Crystal & Symmetry & Method & Remark & Enthalpy of mixing ΔH_mix from the C2/m end members Ti3Cr2N5 and Ti3Al2N5 [meV atom⁻¹] \\
\hline
monoclinic CrAlTi3N5 & No. 8 & TPSS & doubtful: it includes the strain energy of another functional's geometry & -2.644 \\